Simulation summary

adsorbed HCOO on Ir(100) / rev-vdW-DF2 / shortest bond from adsorbate O to surface Ir 2.08 Å / O-C bond length within the adsorbate 1.27 Å / C-H bond length within the adsorbate 1.10 Å